Compound & Symmetry & System & Functional & Heat of solution of Br on N's site [eV] & Heat of solution of Br on N's site at saturation [eV] & Change of volume by one atom of Br on N's site [Å³] \\
\hline
Hf$_2$BN & #63 & dilute Br dopant & r²SCAN & 3.25 & 5.55 & 15.7 \\